Calculated properties

Formula; Space group; Method; ΔEf [eV atom⁻¹]
intermetallic Sc2Zn5Ga; Amm2; DFT (r2SCAN); -0.37
titanium cobalt sulfide Ti4CoS8; C2/m; DFT (PBEsol); -1.34